| formula | case | theory | remark | result |
|---|---|---|---|---|
| amorphous 4:1:1 indium-gallium-zinc oxide | Zn atom (neighbours O at 1.92, 1.97, 2.03 and 2.44 Å; nearest metal Zn at 2.84 Å; 3.95 Å from the defect) at an O vacancy (charge +2; the missing O was bonded to 3 In and 1 Ga; nearest metals Ga at 1.6 Å, In at 2.1 Å, In at 2.5 Å, In at 2.8 Å and In at 3.3 Å) | r²SCAN | not checked against measurements; a learned potential made the glass; without the cell's charged background, about 0.2 eV higher per unit of positive charge; with the core hole its sign may differ | Zn 1s binding energy shift in the initial-state approximation, relative to the Zn mean in the pristine film 0.25 eV; Zn 1s binding energy shift without final-state effects, relative to the same atom in the absence of the defect 0.50 eV |
| LaF3(0001) surface | reaction La* + 3 F* + 2 HCOOH(g) → La vacancy + LaF(HCOO)2(g) + 2 HF(g) at a top La atom (originally bonded to 9 F), 1.33 nm^2 surface supercell | HSE06-D3(BJ)//r2SCAN+rVV10 | r2SCAN+rVV10 missed its lab check on which materials etch | overall reaction energy per removed atom 5.56 eV |